Formula & Space group & System & Theory & Remark & Result \\
\hline
chalcopyrite CuGaSe2 & I-42d & +2.25% biaxial strain in the (110) plane & LDA & - & min. optical phonon freq. at Γ (imag. as negative) 70.59 cm-1 \\
HgRb$_{4}$P$_{2}$ & R-3m & - & GAM & - & average volume per atom 41.7 Å3/atom \\
Ga$_{2}$InCa & Cmcm & - & HSE06 & doubtful: it includes the strain energy of another functional's geometry & heat of formation -0.35 eV per atom \\
Al$_{3}$In$_{3}$PSb$_{5}$ & P3m1 & - & r2SCAN & - & heat of formation -0.25 eV per atom \\